DFT results

## LuO₇ScSi₂ in C2
vdW-DF-cx results
me*: 2.09 m0

## magnesium cadmium mercury selenide MgCdHgSe₃ in P3m1
r²SCAN results
me*: 0.08 m0

## scheelite-type NaO4I in I41/a, -1.5% biaxial strain in the (001) plane
GLLB-SC results
me*: 0.77 m0

## Al₂AsP in R3m
GGA-PBEsol results
me*: 0.31 m0

## SSe₃Sn₂ in P3̄m1, at 1.5 GPa
r2SCAN+D3(BJ) results
me*: 0.31 m0

## lead zinc sulfide PbZn₄S₅ in I4̄m2, keeping the CdZn₄S₅ lattice
GGA-PBEsol results
me*: 0.81 m0

## h-BN in P63/mmc, -1.6% uniaxial strain along [11-20]
rev-vdW-DF2 results
remark: doubtful: the cell may not be fully relaxed
me*: 0.52 m0

## rhombohedral BiFeO3 in R3c
GGA-PBE results
remark: doubtful
me*: 9.10 m0

## AlAs₃Ga₃P in Cm, +2.4% equibiaxial strain in (010)
GGA-PBEsol results
me*: 0.05 m0

## α-quartz GeO₂ in P3₂21, +1.5% biaxial (112̄0) strain at constant perpendicular cell length
GGA-PBE results
me*: 0.43 m0

## SrSnS2 in P21/c
GGA-PBE results
remark: doubtful
me*: 0.32 m0

## GeLiNbO₅ in Pnma, -1.5% axial strain in the [100] direction
GGA-PBE results
remark: doubtful
me*: 1.79 m0

## SnWS5 in C2, +4.5% shear strain between [010] and [100]
r²SCAN results
remark: doubtful: the cells may differ in a second way, such as a distortion that only some of them made, so their differences needn't come from the stated change
me*: 0.70 m0

## MgGeAs2 in I-42d
r2SCAN+D3(BJ) results
me*: 0.11 m0

## vacancy-ordered double perovskite Br₆K₂Sn in Fm3̄m
r²SCAN results
me*: 0.34 m0

## MgO₆P₂ in P4₂/mnm
GGA-PBE results
me*: 0.41 m0